Computed values

Calculations on a Cd atom occupying a K lattice site in orthorhombic potassium niobate (sublattice concentration 1/6) with r2SCAN+rVV10 yield a substitutional energy of 3.3 eV.
Calculations on the (101) surface of YB2C2 in I4/mcm (8.5 Å film) with TASK yield a WF of 2.5 eV.
Calculations on MgPt2Al in I4/mmm with r2SCAN+rVV10 yield a density of states within about 0.2 eV of the Fermi energy of 0.232 states/eV per atom and an average v_F of 10.23 10⁵ m/s.
Calculations on a Pb atom occupying a Pt lattice site in Pt2Si3 in P63/mmc (sublattice concentration 1/12) with HSE06 yield a density of states within about 0.4 eV of the Fermi energy of 0.229 states/eV per atom.
Calculations on the (110) surface of TaW2Mo in Fm-3m (6.7 Å film) with AM05 (remark: doubtful: it includes the strain energy of another functional's geometry) yield a surface formation energy of 3.6 J m⁻².
With PBEsol+DMFT, we obtain for the (111) surface of Ti2Co6B in Fm-3m (slab thickness = 8.4 Å) a maximum PM-phase persistent d-shell moment of 0.495 Bohr magnetons, a largest instantaneous d-electron local moment of 1.616 Bohr magnetons and a quasiparticle mass enhancement factor m*/m_b of 1.744.
Calculations on the (001) surface of In2Te in C2/m (slab thickness = 18.5 Å) with r2SCAN yield a calculated band gap of 0.0 eV.
Calculations on a sheet of Hf3Ti2S4Se6 with PBEsol yield a valence band maximum below the vacuum level of 5.5 eV.